Crystal & Space group & Case & Method & Remark & Result \\
\hline
anatase TiO₂ & I4₁/amd & Sc substituting for Ti (Sc_Ti), net spin 1 μB at charge 0 and 0 μB at charge -1 & DFT (r2SCAN) & the same atoms are lower as another defect; the host also self-traps holes; such energies were too low in their lab check & E_abs for hole photoemission to the valence band from q = 0 (vertical) 1.25 eV \\
bare Cu(111) plus 9.1 Cl/nm² & - & one impact of a neutral 15 eV Ar atom, incident along the normal, aimed at a point 0.1 Å from the highest atom, which is Cl, on a line that passes 0.11 Å from Cl 1.6 Å above the top and 1.10 Å from Cu 0.4 Å below the top, slab at 0 K, depths below the host's highest atom, negative above it & r2SCAN molecular dynamics & one trajectory, not a mean & increase in potential energy at t = 92 fs 7.72 eV; increase in potential energy at t = 118.8 fs 8.67 eV; increase in potential energy at t = 159 fs 8.89 eV; increase in potential energy at t = 520.7 fs 3.52 eV \\
Cu(P(CH3)3) adsorbed on Al/Cu-terminated η2-CuAl(001) (axes b < c < a) & - & - & rev-vdW-DF2 & - & q_Bader(ads) -0.43 e; work-function difference between the surface with and without the adsorbate, one adsorbate per 1.23 nm² -0.87 eV; highest harmonic wavenumber of the adsorbate 3040 cm⁻¹ \\
monoclinic HfO₂, space group P21/c, doped with lutetium (6.25% of cation sites) and containing 1.56% compensating oxygen vacancies & - & clamped to the polar phase's (111) plane at +2% biaxial strain, in its own lowest orientation, one quasi-random Hf30Lu2O63 cell & DFT (r2SCAN) & not checked against measurements & energy relative to the polar orthorhombic Pca2_1 film -13.6 meV per formula unit \\
single gas-phase pair of neutral Os and Hg atoms & - & lowest electronic state found & scalar-relativistic r2SCAN & - & energy difference ΔE between the second-lowest and lowest electronic configurations found at a separation of 2 Å 0.07 eV; energy difference ΔE between the second-lowest and lowest electronic configurations found at a separation of 2.2 Å 0.01 eV; energy difference ΔE between the second-lowest and lowest electronic configurations found at a separation of 2.4 Å 0.02 eV; energy difference ΔE between the second-lowest and lowest electronic configurations found at a separation of 2.6 Å 0.05 eV \\
amorphous Hf2Si2O5N2 & - & reaction Si-N + H2 → Si-H + H-N of one molecule with one Si-N bond, at one 1.71 Å bond picked for a low transition state, with the attacked Si bonded to 2 O and 2 N, and the leaving N to 1 Si and 3 Hf at angles of 84°, 123° and 134° to the bond & PBE0-D3(BJ) on r2SCAN+rVV10 geometries & a learned potential made the glass; the attacked bond doesn't fully break; a higher saddle may lie on the way & theoretical gamma-point energy gap of the simulation cell at the TS geometry 4.74 eV \\
polar orthorhombic (Pca21) HfO2 with Y on 6.25% of the cation sites and compensating vacancies on 1.56% of the O sites & - & (001) film at -3% biaxial strain, one quasi-random Hf30Y2O63 cell, uniform polarization reversal with the polar and spacer layers swapping roles & DFT-PBEsol & the same calculation in r2SCAN+rVV10 missed its lab check; real films switch at far lower fields & forward intrinsic coercive field (maximum-slope estimate from the switching path) 13.8 MV/cm; intrinsic coercive field for backward switching, from the steepest slope of the energy path 10.5 MV/cm \\
a bilayer of GaSe-type Ga2SeTe (Se-Ga-Ga-Te from the bottom) in AbbA AccA stacking & - & sites lettered from the bottom, anions in capitals & r2SCAN+rVV10 & not checked against measurements & energy referenced to the AbbA BaaB stacking configuration 74.25 meV per unit cell; d_int (distance between the layers' facing atomic planes) 4.136 angstrom; dipole potential step (upper vacuum relative to lower vacuum) 715.3 mV \\
Nb self-diffusion along the Σ5 (310)[001] symmetric tilt grain boundary in bcc Nb & - & - & DFT (r2SCAN) & this method missed its lab check & Nb vacancy formation energy 1.52 eV; E_f(Nb_i) 0.13 eV \\
rutile TiO2 with 2 Sc for Ti and 1 O vacancy in 8 formula units & - & lowest arrangement found, (110) film clamped to the lattice of RuO2, space group Imm2, the ideal rutile cell's axes a ≤ b & DFT (LDA) & not checked against measurements; for one orientation of the dopants; the film keeps a shear from its dopants' order & a 4.524 angstrom; lattice parameter b 4.524 angstrom; unit-cell edge length c 3.079 angstrom \\
shorted capacitor of polar (Pca21) Hf0.5Zr0.5O2 (001) on Ti-ended TiN(111) and under Ta(110) & - & 8 cation planes thick, ordered alloy, rock-salt TiN and bcc Ta strained to fit the film, abrupt single-domain model, polarization counted from cubic fluorite, polarized away from the top interface, at the interface that the polarization points away from & r2SCAN+rVV10 & not checked against measurements; the film became distorted at an interface & number of contacts per unit area between film O and electrode Ta atoms 22.7 per nm²; shortest distance from a film oxygen atom to an electrode tantalum atom 2.09 angstrom; average O(film)–Ta(electrode) contact distance 2.22 angstrom; number of contacts per unit area between film Hf and electrode Ta atoms 17.7 per nm²; shortest distance from a film hafnium atom to an electrode tantalum atom 2.90 angstrom; average Hf(film)–Ta(electrode) contact distance 3.63 angstrom \\
SiH₄_ad on the Si termination of tetragonal MoSi₂(112) already bearing F adatoms at an areal density of 9.7 nm⁻² & - & 1.24 nm² cell & optB88-vdW//rev-vdW-DF2 & the same calculation in rev-vdW-DF2 missed its lab check on clean surfaces; the surface itself rearranges; may include a further rebuilding of the surface & adsorption energy E_ads (negative = bound) -0.40 eV; ΔE_ads relative to the clean surface (positive = weaker adsorption) -0.12 eV \\
non-crystalline Ga-Zn oxide of metal composition Ga:Zn = 2:1 & - & Ga atom (with a share of the trapped electrons; neighbours O at 1.91, 1.93 and 1.96 Å; nearest metal Zn at 2.37 Å; 2.37 Å from the defect) at an O vacancy holding one H (charge -1; as H on metal; the missing O was bonded to 2 Ga and 1 Zn; nearest metals Zn at 1.8 Å, Ga at 1.8 Å, Ga at 2.4 Å, Ga at 3.0 Å and Ga at 3.2 Å) & DFT (r2SCAN) & a learned potential made the glass; it may ionize in a larger cell; metals trap two of the electrons & sphere-projected s population difference for the same atom (defective minus defect-free) 0.14 \\
wurtzite GaN & P6₃mc & S–H defect pair (S_N–Hᵢ), net spin 0 μB at charge +2 and 1 μB at charge +1 & HISS & one charge is never the lowest (negative U); the pair isn't bound at some charges; this method missed its lab check & transition level ε(+/2+) measured from the VBM 3.39 eV; transition level ε(+/2+) measured down from the CBM 0.66 eV \\
amorphous Al₂O₃/amorphous In₃GaZn₂O₈ heterostructure & - & Zn atom (bonded to 3 O at 1.84 to 2.02 Å; 2.2 Å from the defect's centre; 7.0 Å into the amorphous In3GaZn2O8 from the other interface) at an O vacancy (charge +2; 6.8 Å into the amorphous In3GaZn2O8 from the interface) in a stack & HSE06 ΔSCF & atoms' shifts narrowly missed their lab check; one small model of the interface; includes a wider rearrangement of the stack; an unsure alignment & ΔBE(Zn 2p) vs. the interior mean of defect-free amorphous In₃GaZn₂O₈ 1.56 eV \\
reaction Al(EtCp)Cl2* → Al(EtCp)Cl* + Cl* on Al/Ru-terminated RuAl(110) & - & - & harmonic transition-state theory on r2SCAN+rVV10//rev-vdW-DF2 & the same calculation in rev-vdW-DF2 missed its lab check on barriers; an adsorbate's ring lies on the surface, and has nearly left its metal; the slab's lower magnetic state isn't used & log10 of the forward rate coefficient in s⁻¹ at 200 °C 7.9; log10 of the forward rate coefficient in s⁻¹ at 300 °C 8.7; log10 of the forward rate coefficient in s⁻¹ at 400 °C 9.3; log₁₀(k_−1/s⁻¹), reverse step, per site with θ = 1 for each reacting adsorbate, T = 300 °C 9.9 \\